{"compound": "α-quartz silicon(IV) oxide", "space_group": "P3₂21, No. 154", "system": "C–Sn complex (C_Si–Sn_Si), charge +1, spin 1/2, about C1 symmetry, nucleus: Si with 4 O at 1.61 to 1.62 Å, 4.22 Å from the atom with the most spin", "method": "r2SCAN on HSE06 geometries", "remark": "the isotropic part lacks core polarization", "²⁹Si a_iso [MHz]": 1.46, "anisotropic ²⁹Si hyperfine constant b (A∥ = a + 2b) [MHz]": -0.15}
{"compound": "β-trisilicon tetranitride", "space_group": "P6₃/m, No. 176", "system": "P dopant on a Si site, charge 0, spin 1/2, about C1 symmetry, nucleus: Si with 4 N at 1.72 to 1.74 Å, 3.15 Å from the atom with the most spin", "method": "DD-PBE0 on HSE06 geometries", "remark": "this charge is never the stable one; the isotropic part lacks core polarization", "²⁹Si a_iso [MHz]": -130, "anisotropic ²⁹Si hyperfine constant b (A∥ = a + 2b) [MHz]": -8.13}
{"compound": "elemental silicon (Si)", "system": "Nb at an interstitial site, charge 0, spin 1/2, about C3v symmetry, nucleus: Si with 4 Si at 2.31 to 2.35 Å, 4.84 Å from the atom with the most spin", "method": "PBEsol on HSE06 geometries", "remark": "sensitive to the k-mesh; the isotropic part lacks core polarization", "²⁹Si a_iso [MHz]": -35.2, "anisotropic ²⁹Si hyperfine constant b (A∥ = a + 2b) [MHz]": -4.06}
{"compound": "4H-SiC", "space_group": "P63mc", "system": "O on C's site, 4H polytype, charge +1, spin 1/2, on the hexagonal site of C, about Cs symmetry, nucleus: Si with 4 C at 1.87 to 1.89 Å, 2.89 Å from the atom with the most spin, mean of 2 alike", "method": "PBEsol on HSE06 geometries", "remark": "the isotropic part lacks core polarization", "²⁹Si a_iso [MHz]": -35.2, "anisotropic ²⁹Si hyperfine constant b (A∥ = a + 2b) [MHz]": -1.66}
{"compound": "sinoite (disilicon dinitride oxide)", "system": "vacancy–H complex (Va_N–Hᵢ), charge -1, spin 1/2, about C1 symmetry, nucleus: Si with 1 H at 1.54 Å, 1 O at 1.66 Å and 2 N at 1.78 to 1.81 Å, with the most spin", "method": "PBEsol on HSE06 geometries", "remark": "this charge is never the stable one; the isotropic part lacks core polarization", "²⁹Si a_iso [MHz]": -342, "anisotropic ²⁹Si hyperfine constant b (A∥ = a + 2b) [MHz]": -21.9}